selenium–niobium neutral-atom pair in isolation, lowest electronic state found, positive if the Nb end is positive; scalar-relativistic r2SCAN; dipole moment at R = 0.3 Å -3.43 D; dipole moment at R = 0.35 Å 0.97 D; dipole moment at R = 0.4 Å 0.82 D; dipole moment at R = 0.45 Å -0.98 D; dipole moment at R = 0.5 Å -0.79 D; dipole moment at R = 0.6 Å -1.14 D
gaseous AlH; PBE0-D3(BJ); permanent electric dipole moment 0.12 D; energy of the highest-lying occupied molecular orbital -5.83 eV; computed HOMO-LUMO separation 4.01 eV; zero-point vibrational energy (ZPVE) 9.8 kJ/mol; S°_298 188 J/(mol K); harmonic vibrational frequency of the most intense IR band 1635 cm^-1
aluminum–antimony neutral-atom pair in isolation, lowest electronic state found, positive if the Sb end is positive; scalar-relativistic r2SCAN; dipole moment at R = 0.6 Å 0.30 D; dipole moment at R = 0.7 Å -0.06 D; dipole moment at R = 0.8 Å 0.01 D; dipole moment at R = 0.9 Å -0.25 D; dipole moment at R = 1 Å -0.51 D; dipole moment at R = 1.1 Å -0.70 D
gaseous Nb(SiHCl2)Cl4; ωB97X-D3(BJ); net dipole moment 0.98 D
gaseous BF; PBE0-D3(BJ); permanent electric dipole moment 1.00 D; energy of the highest-lying occupied molecular orbital -8.03 eV; computed HOMO-LUMO separation 6.93 eV; zero-point vibrational energy (ZPVE) 8.5 kJ/mol; S°_298 200 J/(mol K); harmonic vibrational frequency of the most intense IR band 1421 cm^-1
gaseous SnMeCl3; PBE0-D3(BJ); permanent electric dipole moment 3.33 D; energy of the highest-lying occupied molecular orbital -9.09 eV; computed HOMO-LUMO separation 7.03 eV; zero-point vibrational energy (ZPVE) 104.6 kJ/mol; S°_298 386 J/(mol K); harmonic vibrational frequency of the most intense IR band 384 cm^-1
an isolated pair of neutral N and Ga atoms, lowest electronic state found, positive if the Ga end is positive; scalar-relativistic r2SCAN; dipole moment at R = 0.125 Å -2.14 D; dipole moment at R = 0.15 Å -1.52 D; dipole moment at R = 0.2 Å -0.29 D; dipole moment at R = 0.25 Å 0.79 D; dipole moment at R = 0.3 Å 1.89 D; dipole moment at R = 0.35 Å 2.46 D
gaseous SnH2(OMe2); PBE0-D3(BJ); permanent electric dipole moment 3.66 D; energy of the highest-lying occupied molecular orbital -5.78 eV; computed HOMO-LUMO separation 4.62 eV; zero-point vibrational energy (ZPVE) 245.3 kJ/mol; S°_298 364 J/(mol K); harmonic vibrational frequency of the most intense IR band 1669 cm^-1
gaseous La(OSiMe3)3; PBE0-D3(BJ); permanent electric dipole moment 4.22 D; energy of the highest-lying occupied molecular orbital -7.46 eV; computed HOMO-LUMO separation 6.04 eV; zero-point vibrational energy (ZPVE) 901.8 kJ/mol; S°_298 785 J/(mol K); harmonic vibrational frequency of the most intense IR band 916 cm^-1
gaseous Ge(SMe)4; PBE0-D3(BJ); permanent electric dipole moment 0.01 D; energy of the highest-lying occupied molecular orbital -6.86 eV; computed HOMO-LUMO separation 5.82 eV; zero-point vibrational energy (ZPVE) 413.6 kJ/mol; S°_298 529 J/(mol K); harmonic vibrational frequency of the most intense IR band 410 cm^-1
an isolated pair of neutral Ti and Nb atoms, lowest electronic state found, positive if the Nb end is positive; scalar-relativistic r2SCAN; dipole moment at R = 0.6 Å -2.66 D; dipole moment at R = 0.7 Å -2.44 D; dipole moment at R = 0.8 Å -1.13 D; dipole moment at R = 0.9 Å 0.73 D; dipole moment at R = 1 Å 0.67 D; dipole moment at R = 1.1 Å 0.60 D
strontium–cadmium neutral-atom pair in isolation, lowest electronic state found, positive if the Cd end is positive; scalar-relativistic r2SCAN; dipole moment at R = 1.3 Å -7.52 D; dipole moment at R = 1.4 Å -7.77 D; dipole moment at R = 1.5 Å -7.93 D; dipole moment at R = 1.6 Å -8.04 D; dipole moment at R = 1.8 Å -8.24 D; dipole moment at R = 2 Å -2.33 D
gaseous CuCl; PBE0-D3(BJ); molecular dipole 4.89 D; highest occupied molecular orbital (HOMO) level -7.52 eV; computed HOMO/LUMO gap, ΔE(H-L) 4.52 eV; zero-point vibrational energy (ZPVE) 2.5 kJ/mol; absolute entropy at 298 K and standard pressure 237 J/(mol K)
gaseous Hf(OMe)4(AsH3), name: (arsine)tetramethoxohafnium; ωB97M-V without VV10//ωB97X-D3(BJ); net dipole moment 1.42 D
gaseous Zn(thd)2, thd: 2,2,6,6-tetramethyl-3,5-heptanedionato; PBE0-D3(BJ); permanent electric dipole moment 0.01 D; energy of the highest-lying occupied molecular orbital -6.59 eV; computed HOMO-LUMO separation 5.38 eV; zero-point vibrational energy (ZPVE) 1483.8 kJ/mol; S°_298 820 J/(mol K); harmonic vibrational frequency of the most intense IR band 1627 cm^-1
technetium–ruthenium neutral-atom pair in isolation, lowest electronic state found, positive if the Ru end is positive; scalar-relativistic r2SCAN; dipole moment at R = 0.3 Å 0.20 D; dipole moment at R = 0.35 Å -3.40 D; dipole moment at R = 0.4 Å -0.11 D; dipole moment at R = 0.45 Å -0.51 D; dipole moment at R = 0.5 Å -0.59 D; dipole moment at R = 0.6 Å 0.19 D
thallium–bismuth neutral-atom pair in isolation, lowest electronic state found, positive if the Bi end is positive; scalar-relativistic r2SCAN; dipole moment at R = 0.45 Å 0.53 D; dipole moment at R = 0.5 Å 1.14 D; dipole moment at R = 0.6 Å 0.93 D; dipole moment at R = 0.7 Å 0.86 D; dipole moment at R = 0.8 Å 0.25 D; dipole moment at R = 0.9 Å -2.01 D
helium–copper neutral-atom pair in isolation, lowest electronic state found, positive if the Cu end is positive; scalar-relativistic r2SCAN; dipole moment at R = 1.2 Å -2.39 D; dipole moment at R = 1.3 Å -2.34 D; dipole moment at R = 1.4 Å -2.24 D; dipole moment at R = 1.5 Å -2.11 D; dipole moment at R = 1.6 Å -1.96 D; dipole moment at R = 1.8 Å -1.62 D
gaseous Ni(CO)3(NMe3); PBE0-D3(BJ); permanent electric dipole moment 4.50 D; energy of the highest-lying occupied molecular orbital -6.45 eV; computed HOMO-LUMO separation 5.32 eV; zero-point vibrational energy (ZPVE) 386.8 kJ/mol; S°_298 476 J/(mol K); harmonic vibrational frequency of the most intense IR band 2091 cm^-1
gaseous Cu(OAc), from the crystal with space group P21/m, 4 formula units per primitive cell; rev-vdW-DF2 (remark: a free molecule has an imaginary mode); permanent electric dipole moment (μ) 1.26 D
gaseous Ir(NH3), name: ammineiridium; ωB97M-V without VV10//ωB97X-D3(BJ); net dipole moment 3.87 D
gaseous GeH3(NMe2); PBE0-D3(BJ); permanent electric dipole moment 0.47 D; energy of the highest-lying occupied molecular orbital -6.27 eV; computed HOMO-LUMO separation 6.01 eV; zero-point vibrational energy (ZPVE) 276.1 kJ/mol; S°_298 336 J/(mol K); harmonic vibrational frequency of the most intense IR band 2950 cm^-1
gaseous Ru(chd)(CO)3, name: tricarbonyl(1,3-cyclohexadiene)ruthenium; ωB97M-V without VV10//ωB97X-D3(BJ); net dipole moment 2.22 D
gaseous LaCp2F; PBE0-D3(BJ); permanent electric dipole moment 1.33 D; energy of the highest-lying occupied molecular orbital -6.60 eV; computed HOMO-LUMO separation 5.15 eV; zero-point vibrational energy (ZPVE) 440.9 kJ/mol; S°_298 473 J/(mol K); harmonic vibrational frequency of the most intense IR band 786 cm^-1
gaseous AlMe2Ph; PBE0-D3(BJ); permanent electric dipole moment 0.02 D; energy of the highest-lying occupied molecular orbital -7.23 eV; computed HOMO-LUMO separation 6.16 eV; zero-point vibrational energy (ZPVE) 423.7 kJ/mol; S°_298 428 J/(mol K); harmonic vibrational frequency of the most intense IR band 747 cm^-1
gaseous Sc(iBu)3; PBE0-D3(BJ); permanent electric dipole moment 1.40 D; energy of the highest-lying occupied molecular orbital -5.83 eV; computed HOMO-LUMO separation 5.23 eV; zero-point vibrational energy (ZPVE) 940.9 kJ/mol; S°_298 597 J/(mol K); harmonic vibrational frequency of the most intense IR band 2548 cm^-1
silicon–tin neutral-atom pair in isolation, lowest electronic state found, positive if the Sn end is positive; scalar-relativistic r2SCAN; dipole moment at R = 0.7 Å -1.19 D; dipole moment at R = 0.8 Å -0.14 D; dipole moment at R = 0.9 Å 0.02 D; dipole moment at R = 1 Å 0.04 D; dipole moment at R = 1.1 Å 0.07 D; dipole moment at R = 1.2 Å 0.14 D
gaseous InHMeCl, name: chlorohydrido(methyl)indium; ωB97M-V without VV10//ωB97X-D3(BJ); net dipole moment 3.35 D
gaseous SiBr4, name: silicon tetrabromide; ωB97M-V without VV10//ωB97X-D3(BJ); net dipole moment 0.00 D; isotropic static electronic polarizability 16.1 Å³
gaseous MoO(OOSi(OSiH3)3)(OH)Br2; ωB97X-D3(BJ); net dipole moment 3.69 D
gaseous MoO(OEt)4; PBE0-D3(BJ); permanent electric dipole moment 2.94 D; energy of the highest-lying occupied molecular orbital -7.82 eV; computed HOMO-LUMO separation 5.29 eV; zero-point vibrational energy (ZPVE) 749.7 kJ/mol; S°_298 595 J/(mol K); harmonic vibrational frequency of the most intense IR band 1127 cm^-1
magnesium–calcium neutral-atom pair in isolation, lowest electronic state found, positive if the Ca end is positive; scalar-relativistic r2SCAN; dipole moment at R = 2.6 Å 1.66 D; dipole moment at R = 2.8 Å 1.96 D; dipole moment at R = 3 Å -0.27 D; dipole moment at R = 3.25 Å -0.21 D; dipole moment at R = 3.5 Å -0.13 D